When a surface Al atom (bonded to 6 Ru and 4 Al, and to Cl of the adsorbate; level with the adsorbate-free surface's top heavy atom) beside reacted SiH3Cl (split into SiH (on Ru), 2 × H (on Ru) and Cl (on Al and Ru)) on bare RuAl(110) (coverage 1.00 per nm²) is calculated with RPBE ΔSCF on r2SCAN+rVV10 geometries (remark: its lab check passed, but had no case like this; other products may be lower), the Al 2p3/2 CLS relative to the substrate component is 0.97 eV.
When a surface Al atom (bonded to F and 3 O, and to Cl of the adsorbate; 3.5 Å below the adsorbate-free surface's top heavy atom) beside intact adsorbed TaCl5 on amorphous Al₂O₃ surface with F at an areal density of 7.2 atoms/nm² (at a coverage of 0.90/nm²) is calculated with HSE06 ΔSCF on r2SCAN+rVV10 geometries (remark: its lab check passed, but had no case like this; one small patch, and a learned potential made the glass; the surface is metastable, as it has a lower form; a bond of the surface opens), the Al 2p3/2 CLS relative to the substrate component is 0.25 eV.
We ran r2SCAN ΔSCF on r2SCAN+rVV10 geometries on a surface Al atom (bonded to 6 Ni and 4 Al, and to O of the adsorbate; 0.1 Å above the adsorbate-free surface's top heavy atom; one of 2 alike) beside intact adsorbed Cr(CO)6 on bare NiAl(110) (coverage 1.08 per nm²) (remark: its lab check passed, but had no case like this; at best metastable, as a reacted form is lower) and found that its Al 2p3/2 CLS relative to the substrate component is 0.60 eV, its Al 2p3/2 core-level shift excluding final-state screening, relative to the same line of the substrate is 0.65 eV and its final-state component of the Al 2p3/2 CLS (referenced to the substrate line) is -0.05 eV.